Compound	Symmetry	System	Theory	Computed widest DOS gap near the Fermi level EF [eV]	Computed electronic gap between occupied and empty levels [eV]
trigonal ordered Cd₀.₅Zn₀.₅Te	P3m1, trigonal	Al_Cd (site 3 of 3), 1 in every 9 substituted	LDA	0.498	0.000
hexagonal Sr₃BPO₃	P6₃/mmc, hexagonal	-	HSEsol	2.830	2.830